| Crystal | Space group | Theory | Elastic constant C44 [GPa] | Polycrystalline longitudinal elastic wave velocity vl [km/s] | Polycrystalline shear wave velocity [km/s] | Debye temperature from elastic constants [K] |
|---|---|---|---|---|---|---|
| GaF3 | R-3c | DFT-PBEsol | 65.35 | 4.692 | 3.182 | 454.0 |